Task: estimate the r2SCAN+U result for a (110)-oriented MoO6Si2 surface [C2/c] (top layer O, then MoO).
Answer: directionally averaged tensile surface stress 2.2 N/m

Q: What does r2SCAN give for a (0001)-oriented SiSn3Zr5 surface [P6_3/mcm] (top layer a half layer of Zr2Si, then Zr3Sn3)?
A: The directionally averaged tensile surface stress is 1.1 N/m.

Task: estimate the r2SCAN result for the (100) surface of CsCl-type LaAg [Pm-3m] (ending in half a plane of Ag over La).
Answer: directionally averaged tensile surface stress 0.5 N/m

Task: estimate the r2SCAN+rVV10 result for a (100)-oriented As3La6PS2 surface [C2/m] (top layer La2AsS, then La2AsP).
Answer: directionally averaged tensile surface stress 1.1 N/m

Task: estimate the r2SCAN result for a (101)-oriented Ga5Ni surface [I4/mcm] (top layer a half layer of Ga, then Ga, Ni, Ga, 3 Ga and Ga).
Answer: directionally averaged tensile surface stress 1.7 N/m

Q: What does r2SCAN give for a (0001)-oriented hR3-calcium disilicide surface (top layer a half layer of Ca, then Si)?
A: The directionally averaged tensile surface stress is 0.4 N/m.

Q: What does r2SCAN give for the (110) surface of A15 Mo3Ga [Pm-3n] (ending in half a plane of Ga over Mo)?
A: The directionally averaged tensile surface stress is 3.5 N/m.

Task: estimate the r2SCAN result for the (001) surface of Ag3SeF8 [C222] (ending in half a plane of AgF2 over Ag).
Answer: directionally averaged tensile surface stress 0.2 N/m

Task: estimate the r2SCAN result for a (111)-oriented Al7Ni3 surface [Im-3m] (top layer Al, then Ni3Al3).
Answer: directionally averaged tensile surface stress 0.4 N/m

Task: estimate the r2SCAN result for a (110)-oriented Co5NiS8 surface [F-43m] (top layer a half layer of S, then a half layer of Co, a half layer of S and NiCo3S4).
Answer: directionally averaged tensile surface stress 0.8 N/m

Task: estimate the r2SCAN result for a (111)-oriented Ba2InIrO6 surface [Fm-3m] (top layer a half layer of In, then BaO3).
Answer: directionally averaged tensile surface stress 0.7 N/m

Q: What does r2SCAN give for a (001)-oriented terbium oxyhydroxide surface [P2_1/m] (top layer O, then H)?
A: The directionally averaged tensile surface stress is 1.1 N/m.